crystal & case & theory & remark & Ir 4f7/2 core-level binding energy (CLBE, Fermi-level reference, aligned to one measured peak) [eV] & Ir 4f7/2 CLS relative to the substrate component [eV] \\
\hline
bare (111)-oriented iridium surface & surface Ir atom (bonded to 9 Ir, and to Cl and Hf of the adsorbate; 0.1 Å above the adsorbate-free surface's top heavy atom) beside the adsorbed product of the step HfCl4 → HfCl3* + Cl*, adsorbed at an areal density of 0.98/nm² & RPBE ΔSCF on r2SCAN+rVV10 geometries & its lab check passed, but had no case like this; the product may have lower forms & 60.46 & -0.34 \\